Calculated properties

RPBE predicts that Al diffusion along the Σ3 (110) twist grain boundary in bcc Mo (remark: the same calculation in r2SCAN missed its lab check) has a relative energy of substitutional Al, referenced to the most stable Al state there of 0.00 eV and an energy of the Al–vacancy complex on Mo sites above the most stable Al configuration there of 2.19 eV.